Relaxed structures from a DFT study of Cr on Si's site at the C core of the Frank partial of vacancy type in SiC (P63mc)

They can include metastable forms and reference structures, such as a clean host or a free molecule. Learned potentials proposed many of the starting structures, and made any amorphous part.

The defect in the dipole's cell (C360CrSi359, net moment 2 μB), relaxed in r2SCAN:
720
Lattice="15.9459 -19.0004 0.0069 16.0182 19.0004 0.1043 0 0 12.3107" pbc="T T T"
C 15.936 -9.073 0.031
Si 19.473 -8.432 0.05
C 14.196 -6.488 0.049
C 21.252 -8.992 0.053
C 19.48 -6.544 0.072
Si 15.982 -5.929 0.067
Si 21.235 -5.864 0.075
C 16.03 -4.058 0.103
C 21.252 -3.998 0.094
C 10.71 -3.714 0.064
Si 17.794 -3.437 0.109
Si 12.548 -3.338 0.101
C 17.871 -1.564 0.149
C 8.986 2.875 0.119
Si 21.248 3.989 0.146
C 10.69 5.609 0.115
Si 7.117 5.758 0.068
C 16.01 5.93 0.122
C 21.275 5.85 0.106
Si 12.458 6.377 0.117
Si 17.77 6.571 0.115
C 7.127 7.663 0.064
C 12.469 8.255 0.096
C 17.768 8.463 0.091
Si 10.661 8.685 0.086
Si 15.992 9.079 0.091
C 10.664 10.566 0.065
C 12.687 -1.511 0.183
Si 10.976 -0.871 0.224
Si 16.131 -0.935 0.159
Si 21.358 -0.913 0.15
C 16.122 0.93 0.191
Si 14.386 1.55 0.203
Si 19.538 1.551 0.221
C 14.292 3.41 0.159
C 19.492 3.421 0.155
Si 10.734 3.751 0.151
Si 16.031 4.057 0.151
C 11.027 0.918 0.284
C 21.274 0.916 0.303
Si 9.204 1.035 0.359
Cr 6.514 0.265 1.167
C 25.258 0.461 1.346
C 7.998 -3.339 1.408
C 2.629 -2.908 1.448
Si 4.463 -2.295 1.426
C 4.483 -0.377 1.374
Si 0.792 0.323 1.429
C 16.784 -16.752 1.473
C 18.619 -14.196 1.524
C 13.233 -14.038 1.502
Si 15.032 -13.488 1.515
C 15.042 -11.569 1.544
C 9.731 -11.1 1.518
Si 13.286 -10.823 1.537
C 7.945 -8.39 1.502
Si 11.514 -8.15 1.539
C 6.164 -5.681 1.479
Si 7.97 -5.24 1.463
Si 24.228 -1.103 1.539
C 30.892 -0.306 1.539
Si 27.186 0.531 1.48
C 6.369 2.404 1.508
Si 2.669 2.879 1.477
Si 20.405 -13.507 1.553
C 20.401 -11.579 1.576
Si 18.607 -10.992 1.564
C 18.597 -9.093 1.582
C 13.266 -8.931 1.555
C 23.925 -8.743 1.602
Si 16.829 -8.455 1.577
Si 22.118 -8.302 1.597
C 16.844 -6.566 1.603
C 22.118 -6.434 1.611
C 11.52 -6.267 1.556
Si 18.61 -5.935 1.614
Si 13.34 -5.833 1.59
Si 23.866 -5.709 1.601
C 18.646 -4.062 1.642
C 13.397 -3.983 1.635
C 23.844 -3.889 1.598
Si 15.181 -3.418 1.647
Si 20.396 -3.403 1.642
Si 9.811 -3.022 1.602
Si 25.497 -2.975 1.593
C 29.11 -2.933 1.567
C 27.365 2.521 1.563
Si 29.188 3.026 1.577
Si 8.034 3.348 1.635
Si 23.877 3.8 1.577
C 8.04 5.246 1.619
C 23.932 5.646 1.589
Si 25.754 6.002 1.602
Si 9.779 6.109 1.646
Si 20.414 6.507 1.643
C 9.799 7.989 1.628
Si 7.982 8.38 1.606
C 15.123 8.423 1.634
C 20.417 8.389 1.622
Si 23.994 8.721 1.609
Si 13.33 8.943 1.631
Si 18.655 9.076 1.625
C 13.32 10.842 1.608
C 18.641 10.974 1.607
Si 11.511 11.301 1.602
Si 22.201 11.41 1.603
Si 16.858 11.633 1.604
C 11.496 13.216 1.59
C 16.841 13.554 1.584
Si 13.218 14.089 1.581
Si 18.638 14.173 1.578
Si 14.973 16.756 1.556
C 15.273 -1.553 1.695
C 20.489 -1.543 1.683
Si 13.546 -0.915 1.718
Si 18.73 -0.936 1.692
C 13.558 0.927 1.75
C 18.694 0.928 1.749
Si 16.957 1.562 1.728
C 11.677 3.323 1.702
C 16.894 3.439 1.693
C 22.092 3.359 1.689
Si 13.409 3.991 1.693
Si 18.641 4.055 1.689
C 13.371 5.842 1.661
C 18.64 5.931 1.657
Si 15.125 6.537 1.657
C 9.917 -1.181 1.775
Si 11.817 1.508 1.798
Si 22.167 1.514 1.881
C 8.694 -0.092 2.04
C 7.308 -0.62 2.656
Si 24.478 1.275 2.832
Si 7.178 -2.558 2.915
Si 3.571 0.301 2.913
C 14.041 -16.691 3.007
Si 15.875 -16.098 3.017
C 15.914 -14.171 3.05
Si 12.382 -13.298 3.045
Si 8.848 -7.855 3.041
C 8.834 -5.958 3.021
Si 5.309 -4.957 3.011
C 5.344 -3.017 2.975
C 1.713 -0.324 2.962
C 28.059 -0.269 3.041
C 3.59 2.241 3.006
Si 5.405 2.938 3.033
Si 17.713 -13.554 3.066
C 17.717 -11.634 3.096
C 12.384 -11.384 3.071
Si 15.943 -10.969 3.089
Si 21.263 -10.878 3.125
Si 10.637 -10.571 3.061
C 15.935 -9.073 3.109
C 21.252 -8.991 3.131
C 10.601 -8.68 3.071
Si 14.178 -8.366 3.101
Si 19.472 -8.431 3.127
Si 24.799 -8.038 3.142
C 14.196 -6.488 3.126
C 19.481 -6.544 3.149
C 24.8 -6.167 3.139
Si 15.982 -5.929 3.145
Si 10.66 -5.575 3.093
Si 26.522 -5.267 3.135
C 10.706 -3.708 3.14
Si 22.991 -3.315 3.136
C 26.493 -3.337 3.129
Si 28.158 -2.333 3.101
C 23.154 -1.419 3.111
Si 29.961 0.356 3.075
C 24.698 3.093 3.095
Si 26.544 3.325 3.112
C 5.378 4.897 3.092
C 26.601 5.247 3.136
Si 7.117 5.76 3.147
Si 23.074 6.328 3.139
C 7.126 7.664 3.145
C 23.076 8.202 3.146
C 10.664 10.566 3.144
C 21.303 10.843 3.145
C 15.974 10.981 3.148
Si 14.175 11.553 3.143
Si 19.537 11.584 3.142
C 14.147 13.494 3.124
C 19.526 13.502 3.122
Si 15.929 14.188 3.119
C 15.903 16.117 3.098
Si 17.729 16.751 3.085
Si 21.236 -5.864 3.153
C 16.03 -4.058 3.18
C 21.253 -3.998 3.172
Si 17.794 -3.437 3.186
Si 12.545 -3.337 3.176
C 17.871 -1.563 3.226
Si 16.13 -0.935 3.235
Si 21.358 -0.913 3.228
C 8.987 2.878 3.194
C 14.292 3.41 3.236
C 19.492 3.422 3.233
Si 10.732 3.752 3.229
Si 21.248 3.989 3.224
Si 16.031 4.057 3.228
C 10.69 5.61 3.193
C 16.01 5.93 3.2
C 21.275 5.85 3.184
Si 12.458 6.377 3.196
Si 17.77 6.571 3.193
C 12.469 8.255 3.174
C 17.768 8.463 3.169
Si 10.661 8.686 3.165
Si 21.321 8.954 3.157
Si 15.991 9.078 3.169
C 12.675 -1.51 3.253
Si 10.959 -0.873 3.298
C 16.121 0.93 3.266
Si 14.384 1.551 3.278
Si 19.538 1.551 3.298
C 11.019 0.914 3.355
C 21.275 0.916 3.381
Si 9.201 1.037 3.459
Si 6.315 0.244 4.3
C 4.48 -0.359 4.434
C 25.258 0.461 4.424
Si 7.97 -5.239 4.544
C 7.999 -3.337 4.492
C 2.627 -2.903 4.525
Si 4.454 -2.309 4.5
Si 0.787 0.324 4.506
Si 2.666 2.879 4.549
C 16.782 -16.752 4.551
C 18.617 -14.197 4.602
C 13.233 -14.038 4.58
Si 15.032 -13.488 4.593
Si 20.403 -13.506 4.633
C 15.042 -11.569 4.622
C 9.731 -11.1 4.596
Si 18.606 -10.992 4.642
Si 13.286 -10.823 4.614
C 13.266 -8.93 4.632
C 7.945 -8.391 4.58
Si 11.514 -8.149 4.616
C 11.52 -6.266 4.632
C 6.164 -5.682 4.557
C 29.109 -2.933 4.645
Si 24.227 -1.103 4.617
C 30.89 -0.306 4.618
Si 27.186 0.531 4.558
C 6.343 2.295 4.561
C 27.365 2.521 4.641
Si 14.972 16.755 4.634
C 20.399 -11.578 4.657
C 18.597 -9.093 4.66
C 23.925 -8.743 4.68
Si 16.829 -8.455 4.655
Si 22.118 -8.302 4.675
C 16.844 -6.566 4.68
C 22.118 -6.435 4.689
Si 18.61 -5.935 4.691
Si 13.34 -5.832 4.667
Si 23.866 -5.709 4.679
C 18.646 -4.062 4.719
C 13.397 -3.982 4.711
C 23.844 -3.889 4.676
Si 15.181 -3.418 4.724
Si 20.396 -3.403 4.719
Si 9.814 -3.016 4.685
Si 25.497 -2.975 4.671
Si 29.188 3.026 4.655
Si 8.034 3.314 4.709
Si 23.877 3.799 4.655
C 8.028 5.224 4.697
C 23.932 5.646 4.666
C 13.371 5.841 4.739
C 18.64 5.931 4.735
Si 25.754 6.002 4.679
Si 9.777 6.101 4.723
Si 15.125 6.536 4.735
Si 20.414 6.507 4.721
C 9.797 7.984 4.706
Si 7.982 8.379 4.685
C 15.123 8.422 4.712
C 20.417 8.389 4.7
Si 23.994 8.721 4.687
Si 13.33 8.943 4.709
Si 18.655 9.076 4.703
C 13.32 10.842 4.686
C 18.641 10.974 4.685
Si 11.511 11.3 4.68
Si 22.201 11.41 4.681
Si 16.858 11.633 4.682
C 11.496 13.215 4.668
C 16.841 13.555 4.662
Si 13.218 14.089 4.659
Si 18.638 14.172 4.655
C 15.271 -1.553 4.769
C 20.49 -1.543 4.76
Si 13.541 -0.916 4.792
Si 18.73 -0.936 4.769
C 13.558 0.926 4.823
C 18.694 0.928 4.826
Si 16.956 1.562 4.805
C 11.677 3.32 4.777
C 16.894 3.438 4.77
C 22.092 3.359 4.767
Si 13.408 3.99 4.77
Si 18.64 4.055 4.767
C 9.939 -1.181 4.871
Si 11.816 1.504 4.871
Si 22.166 1.514 4.959
C 8.756 -0.067 5.114
C 7.276 -0.556 5.668
Si 24.478 1.275 5.91
C 5.345 -3.005 6.049
Si 7.178 -2.512 5.977
C 1.715 -0.325 6.038
Si 3.559 0.306 6.003
C 14.041 -16.692 6.085
Si 15.874 -16.098 6.095
C 15.913 -14.172 6.128
Si 17.712 -13.555 6.144
Si 12.382 -13.298 6.123
C 12.384 -11.384 6.149
Si 10.637 -10.571 6.138
C 10.601 -8.68 6.148
Si 8.848 -7.854 6.119
C 8.835 -5.956 6.098
Si 5.313 -4.95 6.087
C 28.058 -0.27 6.12
C 3.584 2.239 6.084
Si 5.4 2.914 6.11
C 17.717 -11.635 6.174
Si 15.942 -10.969 6.166
Si 21.263 -10.88 6.203
C 15.936 -9.073 6.187
C 21.252 -8.992 6.209
Si 14.179 -8.366 6.178
Si 19.473 -8.432 6.205
Si 24.799 -8.038 6.22
C 14.197 -6.488 6.203
C 19.481 -6.544 6.227
C 24.8 -6.168 6.217
Si 15.982 -5.929 6.222
Si 21.236 -5.864 6.23
Si 10.662 -5.575 6.171
Si 26.522 -5.267 6.213
C 21.252 -3.998 6.25
C 10.71 -3.71 6.218
Si 22.991 -3.315 6.214
C 26.493 -3.337 6.207
Si 28.158 -2.333 6.179
C 23.154 -1.419 6.188
Si 29.96 0.356 6.153
C 24.698 3.093 6.172
Si 26.544 3.324 6.19
C 5.381 4.877 6.162
C 26.601 5.247 6.214
Si 7.116 5.75 6.224
Si 23.074 6.328 6.217
C 7.126 7.658 6.221
C 23.076 8.202 6.224
C 17.768 8.463 6.247
Si 10.66 8.683 6.242
Si 21.321 8.954 6.235
Si 15.991 9.078 6.246
C 10.664 10.565 6.221
C 21.303 10.844 6.223
C 15.974 10.981 6.225
Si 14.175 11.553 6.221
Si 19.538 11.585 6.22
C 14.148 13.494 6.201
C 19.528 13.505 6.199
Si 15.929 14.188 6.197
C 15.903 16.117 6.176
Si 17.727 16.75 6.165
C 16.031 -4.058 6.256
Si 17.794 -3.437 6.263
Si 12.549 -3.338 6.254
C 17.871 -1.564 6.302
C 12.688 -1.511 6.335
Si 16.131 -0.935 6.31
Si 21.357 -0.913 6.305
C 16.122 0.93 6.342
C 8.987 2.867 6.273
C 14.292 3.409 6.313
C 19.491 3.421 6.31
Si 10.732 3.747 6.305
Si 21.248 3.989 6.302
Si 16.031 4.056 6.306
C 10.689 5.606 6.27
C 21.275 5.85 6.262
C 16.01 5.929 6.278
Si 12.458 6.376 6.273
Si 17.77 6.571 6.27
C 12.468 8.254 6.252
Si 10.977 -0.872 6.38
C 11.039 0.917 6.439
Si 14.385 1.55 6.353
Si 19.537 1.551 6.376
C 21.274 0.916 6.458
Si 9.22 1.027 6.543
Si 6.346 0.235 7.374
C 4.49 -0.357 7.507
C 25.258 0.461 7.502
C 16.783 -16.753 7.629
C 6.166 -5.676 7.633
Si 7.971 -5.228 7.617
C 8.001 -3.32 7.56
C 2.629 -2.902 7.603
Si 4.457 -2.306 7.578
Si 0.79 0.324 7.586
Si 27.185 0.531 7.635
C 6.347 2.289 7.64
Si 2.664 2.878 7.631
C 18.618 -14.199 7.68
C 13.233 -14.038 7.657
Si 15.032 -13.488 7.671
Si 20.406 -13.516 7.708
C 15.042 -11.57 7.699
C 20.401 -11.586 7.733
C 9.731 -11.1 7.674
Si 18.607 -10.995 7.719
Si 13.286 -10.823 7.692
C 18.598 -9.095 7.737
C 13.267 -8.931 7.71
Si 16.83 -8.456 7.733
C 7.945 -8.39 7.657
Si 11.515 -8.15 7.693
C 11.522 -6.268 7.709
Si 13.341 -5.833 7.744
Si 25.497 -2.975 7.748
C 29.11 -2.933 7.723
Si 24.227 -1.103 7.695
C 30.893 -0.306 7.696
C 27.365 2.521 7.719
Si 29.188 3.026 7.733
Si 23.877 3.8 7.733
C 23.932 5.646 7.744
C 11.496 13.215 7.745
C 16.842 13.556 7.74
Si 13.218 14.089 7.737
Si 18.639 14.174 7.734
Si 14.973 16.755 7.712
C 23.925 -8.745 7.757
Si 22.119 -8.303 7.752
C 16.844 -6.566 7.758
C 22.118 -6.435 7.766
Si 18.61 -5.935 7.769
Si 23.866 -5.709 7.757
C 18.645 -4.062 7.796
C 13.4 -3.984 7.788
C 23.843 -3.889 7.754
Si 15.184 -3.418 7.801
Si 20.396 -3.403 7.797
Si 9.819 -3.015 7.761
C 15.279 -1.554 7.847
C 20.489 -1.543 7.838
Si 18.729 -0.937 7.847
Si 8.035 3.31 7.786
C 16.894 3.438 7.848
C 22.092 3.359 7.845
Si 13.41 3.99 7.848
Si 18.64 4.055 7.845
C 8.029 5.22 7.775
C 13.372 5.841 7.817
C 18.64 5.931 7.813
Si 25.754 6.002 7.757
Si 9.777 6.099 7.801
Si 15.125 6.537 7.813
Si 20.414 6.507 7.799
C 9.797 7.982 7.783
Si 7.982 8.377 7.762
C 15.123 8.423 7.79
C 20.417 8.389 7.777
Si 23.994 8.721 7.764
Si 13.329 8.942 7.786
Si 18.655 9.077 7.781
C 13.32 10.842 7.764
C 18.642 10.975 7.763
Si 11.511 11.3 7.758
Si 22.202 11.413 7.758
Si 16.858 11.634 7.76
Si 13.554 -0.916 7.869
C 13.568 0.926 7.903
C 18.693 0.928 7.904
Si 11.831 1.507 7.95
Si 16.955 1.562 7.883
C 11.678 3.321 7.855
C 9.952 -1.183 7.95
Si 22.166 1.514 8.036
C 8.762 -0.079 8.192
C 7.29 -0.565 8.742
Si 24.478 1.275 8.988
C 5.349 -3.004 9.126
Si 7.184 -2.514 9.055
C 1.722 -0.324 9.116
Si 3.569 0.305 9.085
C 14.041 -16.691 9.163
Si 15.875 -16.098 9.174
C 15.914 -14.172 9.205
Si 17.713 -13.556 9.222
Si 12.382 -13.298 9.201
C 12.384 -11.384 9.226
Si 15.942 -10.969 9.244
Si 10.637 -10.571 9.216
C 10.601 -8.68 9.225
Si 8.848 -7.854 9.195
C 8.836 -5.956 9.172
Si 10.664 -5.577 9.247
Si 5.315 -4.949 9.165
C 28.059 -0.269 9.197
Si 29.962 0.356 9.232
C 3.588 2.237 9.163
Si 5.403 2.908 9.191
C 24.698 3.093 9.25
C 5.383 4.873 9.24
Si 17.73 16.751 9.245
C 17.717 -11.636 9.251
Si 21.264 -10.881 9.278
C 15.936 -9.073 9.264
C 21.252 -8.993 9.286
Si 14.179 -8.366 9.256
Si 19.473 -8.432 9.283
Si 24.799 -8.039 9.297
C 14.196 -6.488 9.282
C 19.481 -6.544 9.305
C 24.8 -6.168 9.294
Si 15.982 -5.929 9.3
Si 21.236 -5.864 9.308
Si 26.522 -5.266 9.29
C 16.03 -4.058 9.335
C 21.252 -3.998 9.327
C 10.716 -3.714 9.292
Si 17.794 -3.437 9.342
Si 12.554 -3.339 9.331
Si 22.991 -3.315 9.292
C 26.493 -3.337 9.284
Si 28.159 -2.332 9.257
C 23.154 -1.419 9.266
Si 26.544 3.325 9.268
C 26.601 5.247 9.292
C 10.689 5.606 9.348
Si 7.116 5.75 9.301
C 21.275 5.85 9.339
Si 23.074 6.328 9.295
Si 17.77 6.571 9.348
C 7.127 7.657 9.298
C 23.076 8.202 9.301
C 12.468 8.254 9.329
C 17.768 8.463 9.324
Si 10.66 8.683 9.319
Si 21.321 8.955 9.312
Si 15.992 9.079 9.324
C 10.664 10.564 9.299
C 21.304 10.845 9.3
C 15.975 10.982 9.303
Si 14.175 11.553 9.298
Si 19.539 11.586 9.298
C 14.148 13.495 9.279
C 19.53 13.507 9.277
Si 15.93 14.189 9.275
C 15.905 16.118 9.254
C 17.872 -1.564 9.381
C 12.702 -1.514 9.409
Si 16.132 -0.935 9.39
Si 21.357 -0.913 9.383
C 16.123 0.93 9.423
Si 14.387 1.55 9.435
C 8.989 2.864 9.352
C 14.292 3.409 9.392
C 19.491 3.421 9.388
Si 10.734 3.748 9.383
Si 21.248 3.989 9.379
Si 16.031 4.056 9.384
C 16.01 5.929 9.355
Si 12.458 6.376 9.351
Si 10.997 -0.873 9.451
C 11.05 0.916 9.512
C 21.274 0.916 9.536
Si 19.537 1.551 9.453
Si 9.236 1.026 9.611
Si 6.351 0.234 10.466
C 8.01 -3.334 10.633
C 4.502 -0.359 10.59
C 25.258 0.461 10.579
C 16.786 -16.752 10.707
C 13.233 -14.038 10.735
Si 15.032 -13.488 10.748
C 7.945 -8.39 10.734
C 6.167 -5.678 10.711
Si 7.975 -5.235 10.693
C 2.632 -2.901 10.681
Si 4.463 -2.307 10.658
Si 0.794 0.324 10.666
Si 27.186 0.531 10.713
C 6.353 2.289 10.728
Si 2.669 2.876 10.714
C 18.619 -14.199 10.757
Si 20.405 -13.511 10.784
C 15.042 -11.569 10.777
C 20.4 -11.582 10.807
C 9.731 -11.1 10.751
Si 18.607 -10.993 10.796
Si 13.286 -10.823 10.77
C 18.598 -9.093 10.815
C 13.266 -8.931 10.787
C 23.925 -8.744 10.834
Si 16.829 -8.456 10.81
Si 22.118 -8.303 10.83
Si 11.515 -8.15 10.771
C 16.844 -6.566 10.836
C 22.118 -6.435 10.844
C 11.521 -6.268 10.788
Si 18.61 -5.935 10.846
Si 13.34 -5.833 10.823
Si 23.866 -5.709 10.834
C 23.843 -3.889 10.831
Si 9.828 -3.024 10.833
Si 25.497 -2.975 10.826
C 29.11 -2.932 10.801
Si 24.227 -1.103 10.772
C 30.894 -0.306 10.773
C 27.365 2.521 10.797
Si 29.188 3.026 10.81
Si 23.877 3.8 10.81
C 23.932 5.646 10.822
Si 25.754 6.002 10.835
Si 7.982 8.378 10.839
Si 23.994 8.721 10.841
C 13.32 10.842 10.841
C 18.642 10.976 10.84
Si 11.511 11.3 10.835
Si 22.202 11.413 10.836
Si 16.859 11.634 10.838
C 11.497 13.216 10.823
C 16.843 13.556 10.817
Si 13.218 14.089 10.815
Si 18.641 14.175 10.812
Si 14.974 16.756 10.79
C 18.646 -4.062 10.874
C 13.398 -3.983 10.868
Si 15.183 -3.418 10.88
Si 20.396 -3.403 10.875
C 15.276 -1.553 10.928
C 20.489 -1.543 10.916
Si 18.73 -0.937 10.925
Si 8.036 3.314 10.866
C 11.678 3.322 10.934
C 16.894 3.438 10.926
C 22.092 3.359 10.922
Si 13.41 3.991 10.926
Si 18.64 4.055 10.922
C 8.029 5.223 10.852
C 13.372 5.841 10.894
C 18.64 5.931 10.89
Si 9.777 6.1 10.879
Si 15.125 6.537 10.89
Si 20.414 6.507 10.876
C 9.797 7.984 10.861
C 15.123 8.423 10.867
C 20.417 8.39 10.855
Si 13.33 8.943 10.864
Si 18.655 9.077 10.858
C 9.983 -1.194 11.01
Si 13.549 -0.917 10.952
C 13.564 0.925 10.985
C 18.694 0.928 10.982
Si 11.825 1.508 11.031
Si 16.956 1.562 10.962
Si 22.166 1.514 11.114
C 8.796 -0.12 11.242
C 7.383 -0.613 11.752
Si 7.19 -2.535 12.13
Si 24.478 1.275 12.065
C 14.041 -16.691 12.24
Si 5.314 -4.949 12.243
C 5.353 -3.006 12.205
C 1.723 -0.324 12.193
Si 3.591 0.3 12.181
C 3.595 2.24 12.244
Si 15.876 -16.098 12.251
C 15.914 -14.172 12.283
Si 17.714 -13.555 12.299
Si 12.382 -13.298 12.278
C 17.717 -11.634 12.328
C 12.384 -11.384 12.304
Si 15.943 -10.969 12.321
Si 10.638 -10.571 12.293
C 10.601 -8.68 12.304
Si 14.179 -8.366 12.334
Si 8.848 -7.855 12.273
C 8.835 -5.958 12.252
Si 10.662 -5.578 12.327
Si 28.159 -2.332 12.334
C 23.154 -1.419 12.344
C 28.059 -0.269 12.274
Si 29.962 0.356 12.308
Si 5.41 2.922 12.284
C 24.698 3.093 12.328
Si 26.544 3.325 12.345
C 5.381 4.891 12.314
C 15.905 16.118 12.331
Si 17.733 16.752 12.324
Si 21.263 -10.879 12.355
Si 24.799 -8.038 12.374
C 24.8 -6.167 12.372
Si 26.522 -5.266 12.368
Si 22.991 -3.315 12.369
C 26.493 -3.337 12.362
C 26.601 5.247 12.369
Si 23.074 6.328 12.372
C 23.076 8.202 12.379
Si 21.321 8.954 12.389
C 21.304 10.844 12.377
C 15.974 10.981 12.38
Si 14.175 11.554 12.376
Si 19.539 11.586 12.375
C 14.148 13.495 12.356
C 19.53 13.506 12.354
Si 15.93 14.189 12.353
